LuI3 (R-3): theory against experiment

Formation energy. Calculations give -1.526 eV/atom with HSE06+D3, -1.366 eV/atom with PBE, -1.558 eV/atom with r2SCAN+D4 and -1.539 eV/atom with r2SCAN+rVV10. Measurements give -548 kJ/mol, or -1.42 eV/atom (formation enthalpy, 298 K).

Band gap. Calculations give 4.58 eV with DD-r2SCANH with spin-orbit coupling, 3.27 eV with PBE, 4.85 eV with an optimally tuned hybrid with spin-orbit coupling, 3.29 eV with r2SCAN+rVV10, 3.44 eV with r2SCAN+D4, 4.65 eV with DD-RSH-CAM with spin-orbit coupling, 3.66 eV with HSE06+D3 and 3.89 eV with HSE06. In the lab it is 4.2 eV.

Density. Calculations give 5.52 g/cm³ with r2SCAN+D4, 4.75 g/cm³ with PBE, 5.7 g/cm³ with r2SCAN+rVV10 and 6 g/cm³ with HSE06+D3. Experiment gives 5.6 g/cm³ (BiI3 type, single crystal) and 5.68 g/cm³.